Simulation summary

1. amorphous indium zinc oxide with an atomic In:Zn ratio of 1:2, Zn atom (bonded to 4 O; 3.14 Å from the defect) at an O vacancy holding one H (charge +1; as H on metal; the missing O was bonded to 3 Zn; nearest metals Zn at 1.7 Å, Zn at 1.8 Å, Zn at 2.7 Å, Zn at 2.9 Å and Zn at 3.2 Å): r2SCAN meta-GGA (remark: such values missed their lab check; a learned potential made the glass) ⁶⁷Zn C_Q 27.5 MHz, asymmetry η_Q of the quadrupole coupling tensor 0.43
2. amorphous gallium zinc oxide with an atomic Ga:Zn ratio of 1:5, Zn atom (bonded to 4 O; 3.47 Å from the defect) at an O vacancy holding one H (charge +1; as H on metal; the missing O was bonded to 1 Ga and 2 Zn; nearest metals Ga at 1.7 Å, Zn at 1.9 Å, Zn at 2.1 Å, Ga at 3.2 Å and Zn at 3.2 Å): HSE06 on r2SCAN geometries (remark: such values missed their lab check; a learned potential made the glass) ⁶⁷Zn C_Q -17.4 MHz